GGA-PBEsol run on Ag2Au5Ni in I4/mmm, No. 139 finished: elastic tensor component C33 = 192.9 GPa, elastic tensor component C44 = 50.86 GPa, Voigt-Reuss-Hill Poisson ratio ν_VRH = 0.402, isotropic aggregate V_P = 3.584 km/s, polycrystalline shear wave velocity = 1.450 km/s, Debye characteristic temperature from elastic data = 193.7 K
r2SCAN+D3(BJ) run on C6H18B3Cl6N3Pb3 in R3c, No. 161 finished: elastic tensor component C33 = 15.64 GPa, elastic tensor component C44 = 4.51 GPa, Voigt-Reuss-Hill Poisson ratio ν_VRH = 0.282
r²SCAN run on AgCuO4Sc2 in P-6m2, No. 187 finished: elastic tensor component C33 = 372.2 GPa, elastic tensor component C44 = 14.09 GPa, Voigt-Reuss-Hill Poisson ratio ν_VRH = 0.364
r²SCAN run on La4Zn2Al in R-3m finished: elastic tensor component C33 = 84.27 GPa, elastic tensor component C44 = 6.09 GPa, Voigt-Reuss-Hill Poisson ratio ν_VRH = 0.377, isotropic aggregate V_P = 2.985 km/s, polycrystalline shear wave velocity = 1.327 km/s, Debye characteristic temperature from elastic data = 145.3 K
HSE run on Al3CoNi in P3m1, No. 156, same cell size and shape as Al3NiPt finished: elastic tensor component C33 = 195.3 GPa, elastic tensor component C44 = 69.46 GPa, Voigt-Reuss-Hill Poisson ratio ν_VRH = 0.207, isotropic aggregate V_P = 6.392 km/s, polycrystalline shear wave velocity = 3.885 km/s, Debye characteristic temperature from elastic data = 520.9 K
HSE run on BiCsSe2 in R3m, No. 160 finished: elastic tensor component C33 = 63.54 GPa, elastic tensor component C44 = 17.25 GPa, Voigt-Reuss-Hill Poisson ratio ν_VRH = 0.273, isotropic aggregate V_P = 3.061 km/s, polycrystalline shear wave velocity = 1.711 km/s, Debye characteristic temperature from elastic data = 174.8 K
r²SCAN run on Co6Ni3Ti2W in R3m, No. 160 finished: elastic tensor component C33 = 473.4 GPa, elastic tensor component C44 = 111.2 GPa, Voigt-Reuss-Hill Poisson ratio ν_VRH = 0.284, isotropic aggregate V_P = 6.491 km/s, polycrystalline shear wave velocity = 3.566 km/s, Debye characteristic temperature from elastic data = 528.2 K
GGA-PBEsol run on Al4CrPt2 in R-3m, No. 166 finished: elastic tensor component C33 = 293.2 GPa, elastic tensor component C44 = 74.60 GPa, maximum local spin moment = 2.810 Bohr magnetons, Voigt-Reuss-Hill Poisson ratio ν_VRH = 0.273, isotropic aggregate V_P = 5.612 km/s, polycrystalline shear wave velocity = 3.139 km/s
HSE run on N2Sc3Sn in P6_3/mmc, No. 194 finished: elastic tensor component C33 = 284.6 GPa, elastic tensor component C44 = 96.61 GPa, Voigt-Reuss-Hill Poisson ratio ν_VRH = 0.205, isotropic aggregate V_P = 7.321 km/s, polycrystalline shear wave velocity = 4.457 km/s, Debye characteristic temperature from elastic data = 595.9 K
GGA-PBEsol run on Ca2In in P-62m, No. 189, same cell size and shape as Sr2In finished: elastic tensor component C33 = 14.60 GPa, elastic tensor component C44 = 14.86 GPa, Voigt-Reuss-Hill Poisson ratio ν_VRH = 0.199, isotropic aggregate V_P = 2.989 km/s, polycrystalline shear wave velocity = 1.833 km/s, Debye characteristic temperature from elastic data = 178.3 K
r²SCAN run on OsPdSc2 in P4/mmm, No. 123 finished: elastic tensor component C33 = 213.9 GPa, elastic tensor component C44 = 59.42 GPa, Voigt-Reuss-Hill Poisson ratio ν_VRH = 0.302, isotropic aggregate V_P = 4.960 km/s, polycrystalline shear wave velocity = 2.641 km/s, Debye characteristic temperature from elastic data = 341.2 K
GGA-PBEsol run on Al2Cd3Sr in P6/mmm, No. 191, same cell size and shape as SrAg3Al2 finished: elastic tensor component C33 = 179.8 GPa, elastic tensor component C44 = 42.08 GPa, Voigt-Reuss-Hill Poisson ratio ν_VRH = 0.298, isotropic aggregate V_P = 4.760 km/s, polycrystalline shear wave velocity = 2.551 km/s, Debye characteristic temperature from elastic data = 311.8 K